Simulation summary

DFT (PBEsol) gives TaMoCN in P3m1, no. 156 (remark: doubtful) a Fermi-surface average of v<sub>F</sub> of 3.661 10⁵ m/s.

optB88-vdW predicts that a freestanding sheet of GeBiSbTe₄ in R3m, no. 160 (2 layers) has a theoretical band gap E<sub>g</sub> of 0.57 eV. When bulk GeBiSbTe4 (trigonal, R-3m) is measured, the band gap is 0.2 eV.

DFT (PBEsol) gives a (001) film of TaC (about 13 Å thick, with Zr for the outermost Ta) a density of states within about 0.2 eV of the Fermi energy of 0.307 states/eV per atom.

DFT (PBE) gives nickel monosilicide (NiSi) in Pmmn, no. 59 (remark: doubtful: it includes the strain energy of another functional's geometry) a ΔE<sub>f</sub> of -0.44 eV atom⁻¹. Experimentally, NiSi (Pnma) has a formation enthalpy of -83.9 kJ/mol, or -0.435 eV/atom (298 K).

DFT (PBEsol) gives a free-standing 2D crystal of In<sub>2</sub>Sb<sub>2</sub>Te<sub>5</sub>Se (remark: doubtful) an E<sub>vac</sub> − E<sub>CBM</sub> of 4.95 eV.

DFT (PBE) gives the HfTiVN<sub>3</sub>(11-20) surface in P3m1, no. 156 (film thickness 6.1 Å) (remark: doubtful) an average nearest-neighbor distance of 2.003 Å, a slab thickness between the outermost nuclei of 4.698 Å and a closest atom–atom distance of 1.915 Å.

DFT (PBEsol) predicts that the TiNiSi<sub>4</sub>(11-20) surface in R-3m, no. 166 (film thickness 7.3 Å) has a vacuum work function of 4.58 eV.

DFT (PBE) gives an In<sub>Mn</sub> center in a sheet of MnNiCl<sub>4</sub> (25% In-doped) an ionization potential (IP) of 5.13 eV.

DFT (PBEsol) predicts that As substituting for P (next to 6 Mn and 3 Ni) in MnNiP in P-62m (1 in 9) has a substitution energy of 1.10 eV.

DFT (PBEsol) predicts that an As<sub>Se</sub> center in beryllium selenide (BeSe) in P6<sub>3</sub>mc, no. 186 ((0001)-oriented, in-plane biaxial strain of -3%, 1 of 18 sites doped) has a cell parameter a of 3.511 Å, a c-axis length of 6.059 Å, an average bond length at the dopant site (4 nearest neighbors) of 2.184 Å and a volume change per atom of 0.379 %.

DFT (PBEsol) predicts that the (110) surface of Mo3MnAl2 in P4mm (6.6 Å film) (remark: doubtful) has a surface formation energy of 2.28 J/m².

hybrid DFT (HSE06) predicts that a neutral V<sub>Al</sub> center (site 3 of 4) in Al<sub>4</sub>As<sub>3</sub>Bi in P3m1, no. 156 (periodic cell with 32 atoms) (remark: doubtful) has a total spin moment per cell of 1 Bohr magnetons.

DFT (PBE) gives a free-standing 2D crystal of Ge<sub>2</sub>SSe a cell parameter a of 3.852 Å, a b-axis lattice constant of 4.298 Å and a thickness d from the bottommost to the topmost atom of 2.495 Å.

DFT (PBEsol) gives a neutral Al vacancy (next to 3 As and 1 P) in Al4PAs3 in Amm2 (32-atom cell, from the pure elements) an energy of formation of 4.22 eV.

DFT (r2SCAN) gives the Zr<sub>2</sub>Rh(101) surface in I4/mcm, no. 140 (film thickness 10.5 Å) a vacuum work function of 3.72 eV.

DFT (PBEsol) gives a neutral V<sub>N</sub> center (site 1 of 8) in GeSi<sub>5</sub>N<sub>8</sub> in Pm, no. 6 (periodic cell with 28 atoms) an average outward relaxation of the first-neighbor shell around the defect of -0.087 Å and a maximum host-atom displacement of 0.201 Å.